Formula & Case & Theory & Remark & Result \\
\hline
SiI$_{2}$OH* → SiI$_{2}$* + OH* on Si-terminated Mo$_{5}$Si$_{3}$(110) & - & RPBE//rev-vdW-DF2 & not checked against measurements & reaction energy at infinite separation of the adsorbed species -0.14 eV \\
amorphous Si3N4 with 4.3 NH2 and 4.3 NH per nm² & etch step (*N)2(*NH)Si(NH2) + HF(g) → (*N)(*NH)SiF(NH2) + *NH (HF breaking the Si-N back bond (to *N), with a neighbouring group of the surface as the proton's relay), at the Si that starts bonded to N at 1.71, N at 1.71, N at 1.81 and N at 1.85 Å, whose 1.85 Å bond breaks, 1.16 nm² cell & rev-vdW-DF2//r2SCAN+rVV10 & not checked against measurements; one patch of a glass that a learned potential made; one site of one small amorphous model; the surface is metastable, as it has a lower form & ΔE$_{rxn}$ (separated reactants → product, best site found) -1.97 eV \\
reaction Zr(CH3O)(MeCp)2(CH2)* → Zr(CH3O)(MeCp)2* + CH2* on Si-terminated ZrSi2(021) (axes c < a < b) & - & rev-vdW-DF2 & this method puts whole depositions too far uphill & reaction energy at infinite separation of the adsorbed species -0.02 eV \\
InF$_{3}$(01$\bar{1}$2) facet & ligand transfer F* + HCOOH → HCOO* + HF, which hands HCOO to a top In atom (originally bonded to 6 F), surface unit cell of 1.17 nm² & rev-vdW-DF2//r2SCAN+rVV10 & not checked against measurements; the product has a lower form & reaction energy ΔE = E(separated products) − E(separated reactants) 0.05 eV; product desorption energy 0.34 eV \\
reaction CN* → C* + N* on Al/Co-terminated CoAl(110) precovered with 6.6 Al(CH3) per nm² & 0.91 nm² surface supercell & RPBE//rev-vdW-DF2 & not checked against measurements; the program warned about an electronic state & reaction energy at infinite separation of the adsorbed species 0.89 eV \\
reaction H2* → 2 H* on Al-terminated Al3Ti(110) precovered with 21.4 H per nm² & 1.4 nm² surface supercell & rev-vdW-DF2 & not checked against measurements; the surface itself rearranges & reaction energy at infinite separation of the adsorbed species 0.33 eV \\
non-crystalline La$_{2}$Hf$_{2}$O$_{7}$ & reaction Hf-O + NH3 → Hf-NH2 + H-O of one molecule with one Hf-O bond, at one 1.99 Å bond picked for a low product, with the attacked Hf bonded to 5 O, and the leaving O to 2 Hf and 2 La at angles of 95°, 124° and 127° to the bond & r2SCAN+rVV10 & this method missed its lab check on reaction energies; a learned potential made the glass; other bonds change too; the search is unsure in glasses with a metal; the attacked bond doesn't fully break & energy of reaction from the separated gas molecule and glass, negative when energetically favored -0.03 eV \\
Pd(111) with 1.0 Br/nm² on the terrace & etch step *PdBr + *Br → PdBr2(g) (the Pd is an adatom, and takes Br from the terrace), surface unit cell of 1.05 nm² & RPBE//r2SCAN+rVV10 & not checked against measurements; another form of the site takes a further ligand with no barrier; its electronic state is in doubt; the open-shell product is less sure & E$_{rxn}$ to the isolated products 2.29 eV \\
conversion of adsorbed HCOOH to adsorbed CHOH plus adsorbed oxygen on Ru(0001) covered beforehand by 1.3 DMBD per nm² & 1.59 nm² cell, dmbd: 2,3-dimethylbutadiene & optB88-vdW//rev-vdW-DF2 & not checked against measurements; an adsorbed state may be short-lived & reaction energy at infinite separation of the adsorbed species -0.65 eV \\
amorphous organosilicate dielectric (SiCOH) containing one -CH3 group per silicon atom (simulated as Si$_{22}$C$_{22}$O$_{33}$H$_{66}$) & reaction Si-CH3 + H2S → Si-SH + CH4 of one molecule with one Si-CH3 bond, lowest identified by screening such bonds & r2SCAN+rVV10 & this method missed its lab check on reaction energies; the glass is a bond-switching model & E(reacted glass) + E(gas-phase by-product) − E(pristine glass) − E(gas-phase reactant) -0.81 eV \\
SiHCl$_{3}$* → SiHCl$_{2}$* + Cl* reaction on PF$_{3}$-precovered (3.1 PF$_{3}$/nm²) RuSi(110) of CsCl type with Ru/Si termination & 0.97 nm² surface supercell & rev-vdW-DF2 & not checked against measurements & reaction energy at infinite separation of the adsorbed species -0.68 eV \\
the reaction IrO(CH2CHCHCH2)* → IrO* + CH2CHCHCH2* on Ir(100) & - & r2SCAN+rVV10//rev-vdW-DF2 & this method puts whole depositions too far uphill & reaction energy at infinite separation of the adsorbed species -1.14 eV \\
Ge(110) capped by a monolayer of H, one on each topmost Ge & etch step (*Ge)(*GeH)GeBr2 + Br(g) → (*GeH)GeBr3 + *Ge• (Br• breaking the Ge-Ge back bond; once the site has reacted with 1 HBr), surface unit cell of 1.36 nm² & HSE06-D3(BJ)//r2SCAN+rVV10 with a ωB97M-V cluster correction & not checked against measurements; without the halogen atom's spin-orbit coupling & ΔE from the separated reactants to the product -2.24 eV \\
bond scission of adsorbed CH$_{2}$CHCHCH that gives CH$_{2}$CHCCH* and H* on rhodium (100) & - & optB88-vdW//rev-vdW-DF2 & not checked against measurements & reaction energy at infinite separation of the adsorbed species -0.25 eV \\
the reaction CH3* → CH2* + H* on Si-terminated NiSi2(111) precovered with 5.2 CH3 per nm² & 1.15 nm² cell & RPBE//rev-vdW-DF2 & not checked against measurements & reaction energy at infinite separation of the adsorbed species 0.97 eV \\
Ge-terminated Si(001)-(2×1), clean apart from the reaction site, with Ge as the top atomic layer & reaction SiH2CH3* → SiH(CH3)* + H* (decomposition of an adsorbed fragment; the group's H moves to a surface Ge atom that is three or more bonds from its site, and its Si atom bonds to a surface Ge atom that is two bonds from its site) at the two atoms of one dimer (Ge-SiH2CH3 and Ge-H), surface cell area 2.36 nm² & HSE06-D3(BJ)//r2SCAN+rVV10 & not checked against measurements; a state with two lone dangling bonds may have a lower, spin-polarized form; the reference surface relaxed to a lower form & reaction energy ΔE 0.22 eV \\